Simulation summary

Formula; Space group; System; Functional; Lowest optical-branch frequency at the BZ center (negative for an imaginary mode) [cm⁻¹]
TaP; P-6m2; on the lattice of MoP; PBE; 406.8